Simulation summary

Crystal, Space group, Case, Theory, Remark, Result
Mo3WS8, #44, under biaxial strain of -1% in the (010) plane, PET-OMat-S+D3(BJ) (machine-learned potential), -, E_strained − E_unstrained 2.937 meV atom⁻¹; half-trace of the in-plane stress tensor (compression negative) -2.718 GPa
Mn3Fe3Ga2, #38, under biaxial strain of -3% in the (010) plane, SevenNet-0 (machine-learned potential), -, E_strained − E_unstrained 9.943 meV atom⁻¹; half-trace of the in-plane stress tensor (compression negative) -3.642 GPa
marcasite-type FeSe2, #58, -1.2% strain applied along the [010] axis, DFT (PBE), doubtful, E_strained − E_unstrained 2.169 meV atom⁻¹; stress along the uniaxial loading direction (positive for tension) -3.586 GPa
NbMnFe4, #187, under biaxial strain of +3% in the (0001) plane, PET-OMat-S (machine-learned potential), -, E_strained − E_unstrained 15.80 meV atom⁻¹; half-trace of the in-plane stress tensor (compression negative) 6.604 GPa
GeSiN2O, #4, under biaxial strain of -0.75% in the (010) plane, MACE-MPA-0 (machine-learned potential), -, E_strained − E_unstrained 1.004 meV atom⁻¹; half-trace of the in-plane stress tensor (compression negative) -1.643 GPa
Cd2Hg2STe3, Pm, -1.2% biaxial strain in the (100) plane, Stillinger-Weber (force field), -, E_strained − E_unstrained 1.619 meV atom⁻¹; half-trace of the in-plane stress tensor (compression negative) -0.715 GPa
InGaP2, #160, under biaxial strain of +2% in the (0001) plane, GFN1-xTB (tight binding), -, E_strained − E_unstrained 7.678 meV atom⁻¹; half-trace of the in-plane stress tensor (compression negative) 2.499 GPa
GeSnS3Se, #156, under biaxial strain of -1.5% in the (0001) plane, r2SCAN+D3(BJ), -, E_strained − E_unstrained 5.666 meV atom⁻¹; half-trace of the in-plane stress tensor (compression negative) -2.675 GPa
H2Mg2SiO5, #44, under biaxial strain of +1% in the (001) plane, r2SCAN meta-GGA, -, E_strained − E_unstrained 0.945 meV atom⁻¹; half-trace of the in-plane stress tensor (compression negative) 1.549 GPa
In5P4As, #119, under biaxial strain of +1.5% in the (001) plane, GFN1-xTB (tight binding), -, E_strained − E_unstrained 2.496 meV atom⁻¹; half-trace of the in-plane stress tensor (compression negative) 1.036 GPa
ZrNbO4, #115, "ε_biax = +1.5% in the (001) plane, all other strains zero", DFT (PBEsol), -, E_strained − E_unstrained 8.714 meV atom⁻¹; half-trace of the in-plane stress tensor (compression negative) 8.966 GPa
BaSrTi2O6, #123, +1.6% strain applied along the [001] axis, rigid-ion Morse (force field), -, E_strained − E_unstrained 1.387 meV atom⁻¹; stress along the uniaxial loading direction (positive for tension) 2.212 GPa
GaAl3As4, #38, +3% strain applied along the [100] axis, GFN1-xTB (tight binding), -, E_strained − E_unstrained 4.403 meV atom⁻¹; stress along the uniaxial loading direction (positive for tension) 2.052 GPa
SnGe5, C2/m, "+1% biaxial strain in the (001) plane, other dimensions held", DFT (PBE), -, E_strained − E_unstrained 1.850 meV atom⁻¹; half-trace of the in-plane stress tensor (compression negative) 1.240 GPa
In2BAlN4, #82, under biaxial strain of +1% in the (001) plane, PBE+D4, -, E_strained − E_unstrained 1.636 meV atom⁻¹; half-trace of the in-plane stress tensor (compression negative) 2.311 GPa
Zn4GeSiO8, #82, "+1.5% strain along [001], no Poisson relaxation", DFT (PBEsol), -, E_strained − E_unstrained 0.845 meV atom⁻¹; stress along the uniaxial loading direction (positive for tension) 2.456 GPa
hcp Al, -, under biaxial strain of -2.4% in the (0001) plane, SevenNet-l3i5 (machine-learned potential), -, E_strained − E_unstrained 8.415 meV atom⁻¹; half-trace of the in-plane stress tensor (compression negative) -3.878 GPa
Y2VPO8, I-4m2, -3% biaxial strain in the (001) plane, r2SCAN meta-GGA, -, E_strained − E_unstrained 20.56 meV atom⁻¹; half-trace of the in-plane stress tensor (compression negative) -8.889 GPa
MgS, P63mc, -1.5% uniaxial strain along [1-100], MACE-MPA-0 (machine-learned potential), -, E_strained − E_unstrained 0.880 meV atom⁻¹; stress along the uniaxial loading direction (positive for tension) -0.799 GPa
BaSrHfTiO6, Pmm2, -1.5% biaxial strain in the (001) plane, PET-MAD-S 1.6 (machine-learned potential), -, E_strained − E_unstrained 6.682 meV atom⁻¹; half-trace of the in-plane stress tensor (compression negative) -5.305 GPa
PtSe2, -, "sheet, +0.5% uniaxial strain in its plane, at right angles to a shortest lattice vector", PET-OMAD-S (machine-learned potential), -, E_strained − E_unstrained 0.155 meV atom⁻¹; uniaxial membrane stress (negative in compression) 0.247 N/m
Ge5Si3, #156, -1.2% strain applied along the [0001] axis, PET-OMat-S (machine-learned potential), -, E_strained − E_unstrained 1.559 meV atom⁻¹; stress along the uniaxial loading direction (positive for tension) -1.827 GPa
CdHg2ZnTe4, #25, +2.4% strain applied along the [001] axis, r2SCAN meta-GGA, -, E_strained − E_unstrained 1.662 meV atom⁻¹; stress along the uniaxial loading direction (positive for tension) 0.677 GPa
Pb2ZrSnO6, #160, -2.25% strain applied along the [0001] axis, CHGNet 0.3.0+D3(BJ) (machine-learned potential), -, E_strained − E_unstrained 2.372 meV atom⁻¹; stress along the uniaxial loading direction (positive for tension) -2.407 GPa
Ga2AlAs3, #119, under biaxial strain of +2% in the (001) plane, DFT (PBE), -, E_strained − E_unstrained 5.833 meV atom⁻¹; half-trace of the in-plane stress tensor (compression negative) 1.984 GPa
demicheleite-(I) (BiSI), #62, -1.5% strain applied along the [010] axis, PBE+D3(BJ), -, E_strained − E_unstrained 0.962 meV atom⁻¹; stress along the uniaxial loading direction (positive for tension) -0.695 GPa
ZrS2, -, "free-standing 2D crystal, in-plane uniaxial ε = +4.8%, ⊥ shortest lattice translation", r2SCAN meta-GGA, -, E_strained − E_unstrained 19.94 meV atom⁻¹; uniaxial membrane stress (negative in compression) 3.487 N/m
Ge3Si, #186, under biaxial strain of -0.8% in the (0001) plane, Tersoff (force field), -, E_strained − E_unstrained 1.717 meV atom⁻¹; half-trace of the in-plane stress tensor (compression negative) -1.585 GPa
PtCuAl2, #10, "ε_biax = +3% in the (001) plane, all other strains zero", MACE-MPA-0 (machine-learned potential), -, E_strained − E_unstrained 24.58 meV atom⁻¹; half-trace of the in-plane stress tensor (compression negative) 8.304 GPa
β-Ag2Se, -, under biaxial strain of +1.5% in the (001) plane, PET-MAD-S 1.6 (machine-learned potential), -, E_strained − E_unstrained 1.886 meV atom⁻¹; half-trace of the in-plane stress tensor (compression negative) 1.053 GPa
MgZnO2, #166, -1.6% strain applied along the [1-100] axis, DFT (PBEsol), -, E_strained − E_unstrained 2.020 meV atom⁻¹; stress along the uniaxial loading direction (positive for tension) -4.084 GPa
CdZn3Te4, #38, "+2.4% strain along [001], no Poisson relaxation", PET-MAD-S 1.6 (machine-learned potential), -, E_strained − E_unstrained 3.387 meV atom⁻¹; stress along the uniaxial loading direction (positive for tension) 1.466 GPa